Calculations on the (100) surface of PtCu3 (space group I4/mmm) (5.6 Å film) with DFT (PBEsol) yield a surface energy σ of 2.0 J/m2. Calculations on Y2Pd6B (0001) (space group R-3m, no. 166) (d_slab = 18.5 Å) with HSE12s yield a theoretical VBM–CBM gap of 0.0 eV.